First-principles data

hexagonal BN, defect pair of C substituting for B and a B vacancy, at the measured lattice, charge -1, Cs symmetry; PBEsol; minimum C-N bond distance at the defect site: 1.278 Å